Calculated properties

Within DFT-HSE06, Ni5CoFe4Mn2 (space group Pmm2, orthorhombic) (+1% strain along the [010] axis, no transverse cell relaxation) is found to have a magnetic moment of 2.01 μB per atom.
Within OFR2, Fe2PtNiSi4 (space group Amm2) is found to have a magnetic moment of 0.31 μB per atom.